crystal & symmetry & system & functional & remark & result \\
\hline
Ba2CaOsO6 & Fm-3m & +1% biaxial strain in the (111) plane, other dimensions held & DFT (PBEsol) & not the ground state & average nearest-neighbor distance 2.165 Å; minimum first-shell coordination distance d$_{min}$ of Ba 2.942 Å; longest Ba bond length in the first coordination shell 2.977 Å \\
PdPt$_{3}$Ge$_{2}$Si$_{2}$ & #6 & on the lattice of PdNi3Ge2Si2 & DFT (PBE) & - & average nearest-neighbor distance 2.408 Å; avg. 1NN shell distance (Pt site) 2.578 Å \\
SnSSe & - & 2D sheet, +2.25% uniaxial strain in its plane, at right angles to a shortest lattice vector, other dimensions held & DFT (PBE) & - & average nearest-neighbor distance 2.658 Å; vertical distance between the top and bottom atoms 3.263 Å; minimum first-shell coordination distance d$_{min}$ of S 2.613 Å; longest S bond length in the first coordination shell 2.650 Å \\
ZrTiVN$_{3}$ & #156 & -3% biaxial strain in the (11-20) plane, other dimensions held & DFT (PBEsol) & - & average nearest-neighbor distance 2.051 Å; minimum first-shell coordination distance d$_{min}$ of Ti 2.038 Å; longest Ti bond length in the first coordination shell 2.097 Å \\
Tl$_{3}$Mg & #194 & +3% uniaxial strain along [11-20], other dimensions held & DFT (LDA) & - & average nearest-neighbor distance 3.279 Å; minimum first-shell coordination distance d$_{min}$ of Mg 3.271 Å; longest Mg bond length in the first coordination shell 3.401 Å \\
InGaAlAs$_{3}$ & #156 & +3.6% shear strain between [0001] and [11-20] & DFT (PBEsol) & - & average nearest-neighbor distance 2.478 Å; minimum first-shell coordination distance d$_{min}$ of As 2.446 Å; longest As bond length in the first coordination shell 2.628 Å \\
PbMgSeTe & R3m & on the lattice of PbCdSeTe & DFT (PBEsol) & - & average nearest-neighbor distance 2.936 Å; average nearest-neighbor distance at the 6-coordinate Mg site 2.911 Å \\
K$_{2}$SbNbO$_{6}$ & #6 & +4.5% shear strain between [100] and [010] & DFT (r2SCAN) & - & average nearest-neighbor distance 2.106 Å; minimum first-shell coordination distance d$_{min}$ of Sb 1.977 Å; longest Sb bond length in the first coordination shell 2.004 Å \\
Sr$_{2}$PtPd$_{3}$As$_{4}$ & #8 & +2.4% biaxial strain in the (001) plane, other dimensions held & DFT (PBE) & - & average nearest-neighbor distance 2.701 Å; minimum first-shell coordination distance d$_{min}$ of Pt 2.521 Å; longest Pt bond length in the first coordination shell 2.646 Å \\
Au2BiScO4 & P-3m1 & on the lattice of Au2BiGaO4 & DFT (r2SCAN) & - & average nearest-neighbor distance 2.076 Å; average nearest-neighbor distance at the 6-coordinate Sc site 2.121 Å \\
Ba$_{2}$ZrTiO$_{6}$ & #25 & +1.6% uniaxial strain along [100], other dimensions held & DFT (PBEsol) & - & average nearest-neighbor distance 2.146 Å; minimum first-shell coordination distance d$_{min}$ of O 1.817 Å; longest O bond length in the first coordination shell 2.121 Å \\
Ni$_{5}$Cd$_{4}$Ga & #83 & on the lattice of Ni5Zn4Ga & DFT (PBE) & - & average nearest-neighbor distance 2.439 Å; average nearest-neighbor distance at the 14-coordinate Cd site 2.705 Å \\
ZrW$_{2}$TiSi$_{4}$ & #6 & +1.5% shear strain between [010] and [001] & DFT (PBEsol) & - & average nearest-neighbor distance 2.510 Å; minimum first-shell coordination distance d$_{min}$ of Zr 2.562 Å; longest Zr bond length in the first coordination shell 2.741 Å \\
ilmenite-type lithium metatantalate & - & +3.6% shear strain between [11-20] and [0001] & DFT (PBE) & - & average nearest-neighbor distance 1.961 Å; minimum first-shell coordination distance d$_{min}$ of Li 2.143 Å; longest Li bond length in the first coordination shell 2.420 Å \\
Pb$_{3}$CdSn$_{2}$S$_{6}$ & #65 & +1.5% biaxial strain in the (100) plane, other dimensions held & DFT (r2SCAN) & - & average nearest-neighbor distance 2.820 Å; minimum first-shell coordination distance d$_{min}$ of Pb 2.868 Å; longest Pb bond length in the first coordination shell 3.333 Å \\
Hg4ZnS5 & R3m & -2.4% biaxial strain in the (10-10) plane, other dimensions held & DFT (PBE) & - & average nearest-neighbor distance 2.475 Å; minimum first-shell coordination distance d$_{min}$ of S 2.315 Å; longest S bond length in the first coordination shell 2.546 Å \\
Ba3TaTi2O9 & P4/mmm & +2% uniaxial strain along [110], other dimensions held & DFT (PBE) & - & average nearest-neighbor distance 2.181 Å; minimum first-shell coordination distance d$_{min}$ of Ba 2.807 Å; longest Ba bond length in the first coordination shell 3.008 Å \\
cadmium diiodide & - & 2D sheet, +3% biaxial strain in its plane & DFT (PBEsol) & - & average nearest-neighbor distance 3.005 Å; vertical distance between the top and bottom atoms 3.297 Å; minimum first-shell coordination distance d$_{min}$ of Cd 3.005 Å; longest Cd bond length in the first coordination shell 3.005 Å \\
PdNiSi$_{2}$ & #11 & +1.5% biaxial strain in the (001) plane, other dimensions held & DFT (PBEsol) & - & average nearest-neighbor distance 2.353 Å; minimum first-shell coordination distance d$_{min}$ of Si 2.323 Å; longest Si bond length in the first coordination shell 2.775 Å \\
SnS$_{2}$O$_{6}$ & #205 & on the lattice of SnSe2O6 & DFT (PBE) & - & average nearest-neighbor distance 1.634 Å; average nearest-neighbor distance at the 3-coordinate S site 1.576 Å \\
GeYSbSe4 & - & sheet, on the lattice of GeBiSbSe4 & DFT (PBE) & - & average nearest-neighbor distance 2.687 Å; vertical distance between the top and bottom atoms 10.23 Å; average nearest-neighbor distance at the 6-coordinate Y site 2.897 Å \\
GST-124 & - & 2D sheet, +2% uniaxial strain along a shortest lattice vector, other dimensions held & DFT (PBE) & - & average nearest-neighbor distance 3.008 Å; vertical distance between the top and bottom atoms 10.78 Å; minimum first-shell coordination distance d$_{min}$ of Ge 3.012 Å; longest Ge bond length in the first coordination shell 3.027 Å \\
HgZn$_{2}$SeTe$_{2}$ & #156 & +4.5% biaxial strain in the (10-10) plane, other dimensions held & DFT (r2SCAN) & - & average nearest-neighbor distance 2.642 Å; minimum first-shell coordination distance d$_{min}$ of Hg 2.731 Å; longest Hg bond length in the first coordination shell 2.925 Å \\
LaCuSTe & #14 & +1.5% biaxial strain in the (010) plane, other dimensions held & DFT (r2SCAN) & - & average nearest-neighbor distance 2.548 Å; minimum first-shell coordination distance d$_{min}$ of La 2.899 Å; longest La bond length in the first coordination shell 3.723 Å \\
WMo5N6 & C2/m & +1.12% shear strain between [100] and [001] & DFT (PBE) & - & average nearest-neighbor distance 2.167 Å; minimum first-shell coordination distance d$_{min}$ of Mo 2.162 Å; longest Mo bond length in the first coordination shell 2.201 Å \\
TaNbAs$_{2}$P$_{2}$ & #8 & +3% uniaxial strain along [001], other dimensions held & DFT (PBEsol) & - & average nearest-neighbor distance 2.537 Å; minimum first-shell coordination distance d$_{min}$ of Nb 2.601 Å; longest Nb bond length in the first coordination shell 3.306 Å \\
MgZn$_{4}$O$_{5}$ & #12 & -1.5% biaxial strain in the (001) plane, other dimensions held & DFT (r2SCAN) & - & average nearest-neighbor distance 2.095 Å; minimum first-shell coordination distance d$_{min}$ of Zn 2.102 Å; longest Zn bond length in the first coordination shell 2.136 Å \\
RuCoNi2 & C2/m & on the lattice of FeCoNi2 & DFT (LDA) & - & average nearest-neighbor distance 2.410 Å; average nearest-neighbor distance at the 12-coordinate Ru site 2.438 Å \\
diniobium pentoxide & #11 & +2.4% uniaxial strain along [100], other dimensions held & PBE+D3(BJ) & - & average nearest-neighbor distance 1.846 Å; minimum first-shell coordination distance d$_{min}$ of O 1.717 Å; longest O bond length in the first coordination shell 2.188 Å \\
cubic perovskite CsHgF$_{3}$ & - & +2.4% biaxial strain in the (001) plane, other dimensions held & DFT (PBEsol) & - & average nearest-neighbor distance 2.509 Å; minimum first-shell coordination distance d$_{min}$ of Cs 3.277 Å; longest Cs bond length in the first coordination shell 3.316 Å \\
In$_{3}$Al$_{2}$PSb$_{4}$ & #160 & on the lattice of In3Ga2PSb4 & DFT (PBE) & - & average nearest-neighbor distance 2.670 Å \\
SrPbSbI & #25 & on the lattice of SrPbAsI & PBE+D3(BJ) & - & average nearest-neighbor distance 3.004 Å; average nearest-neighbor distance at the 4-coordinate Sb site 2.995 Å \\